TiPtSe4 (P-3m1) by GFN1-xTB (tight binding) (remark: doubtful: it relaxed to a cell whose proportions differ from the given one's by over 8%) -> N(E) within ~0.4 eV of E$_F$ 0.925 states/eV per atom
Ti$_8$Si$_7$Ge (C2/m, No. 12), neutral point defect V$_{Ti}$ (site 1 of 3), 32-atom cell, from the pure elements by PBE (remark: doubtful: it includes the strain energy of another functional's geometry) -> defect formation enthalpy ΔH$_f$ 1.26 eV